Computed values

bismuth(0001) (R-3m) on a Bi$_{2}$Te$_{2}$Se(0001) (R-3m) substrate by r2SCAN+rVV10 (remark: this method failed a lab check: work of separation) → work of separation per unit area 0.402 J m-2